Computed values

With r2SCAN+rVV10, we obtain for a C atom (bonded to H, N and C, and to Si of the surface) of intact adsorbed pyrrole on dehydrated amorphous SiO2 with strained, exposed Si sites and 1.4 free OH/nm² (θ = 0.69 nm⁻²) (remark: one small patch, and a learned potential made the glass; the surface is metastable, as it has a lower form) a bond length C-H of 1.09 Å, a bond length C-N of 1.43 Å, a bond length C-C of 1.44 Å, a bond length C-Si (to the surface) of 2.05 Å and a height above the adsorbate-free surface's top heavy atom of 0.4 Å. Calculations on a C atom (in C2H3O2; bonded to 3 H and C) of reacted acetic acid (split into C2H3O2 (on Hf) and H (on O)) on (-111)-oriented monoclinic HfO2 with a hydroxylated surface holding 2.3 terminal OH, 2.3 bridged OH and 2.3 H2O per square nanometre (θ = 0.76 nm⁻²) with r2SCAN+rVV10 (remark: other products may be lower) yield a bond length C-H of 1.09 Å, a bond length C-C of 1.50 Å and a height above the adsorbate-free surface's top heavy atom of 2.4 Å. With r2SCAN+rVV10, we obtain for a C atom (in C10H14CuO4; bonded to H and 2 C, and to Mo of the surface) of the adsorbed product of the step Cu(acac)2 → Cu(acac)* + acac* on bare Mo(110) (coverage 0.89 per nm²) (remark: the product may have lower forms) a bond length C-H of 1.08 Å, a shortest bond length C-C of 1.42 Å, a longest bond length C-C of 1.46 Å, a bond length C-Mo (to the surface) of 2.26 Å and a height above the adsorbate-free surface's top heavy atom of 2.3 Å. Calculations on a C atom (bonded to 3 H and C; one of 3 alike) of intact adsorbed NEt3 on bare Ru(0001) surface (θ = 0.99 nm⁻²) with r2SCAN+rVV10 yield a bond length C-H of 1.09 Å, a bond length C-C of 1.52 Å and a height above the adsorbate-free surface's top heavy atom of 4.3 Å. Calculations on a C atom (bonded to 3 H and S) of intact adsorbed MeSH on non-crystalline Al2O3 carrying 7.2 OH per nm² of surface (θ = 0.90 nm⁻²) with r2SCAN+rVV10 (remark: one small patch, and a learned potential made the glass; the surface is metastable, as it has a lower form) yield a bond length C-H of 1.09 Å, a bond length C-S of 1.82 Å and a height above the adsorbate-free surface's top heavy atom of 0.7 Å. With r2SCAN+rVV10, we obtain for a C atom (in C5H13AlO; bonded to H, O and 2 C) of reacted AlMe2(OiPr) (turned into C5H13AlFO (with F from the slab, on Si)) on fluorine-passivated Si(100)-2×1 surface with a single F on every dimer atom (θ = 0.85 nm⁻²) (remark: other products may be lower) a bond length C-H of 1.09 Å, a bond length C-O of 1.49 Å, a bond length C-C of 1.51 Å and a height above the adsorbate-free surface's top heavy atom of 1.5 Å.